Calculated properties

## SSeSn, 2D sheet, +2% in-plane biaxial strain
PET-OMAD-S (machine-learned potential) results
lowest optical phonon at the zone centre (negative if imaginary): 132.3 cm⁻¹

## Ta (No. 225)
r²SCAN results
density of states within about 0.2 eV of the Fermi level: 1.105 states/eV per atom
mean Fermi velocity: 5.826 10⁵ m/s